Calculated properties

formula & space group & case & method & remark & defect formation energy [eV] \\
\hline
trigonal Ga6In2N7As & P3m1 & neutral missing N atom (site 4 of 7), 48-atom supercell, referenced to the pure elements & LDA & doubtful: it includes the strain energy of another functional's geometry & 3.59 \\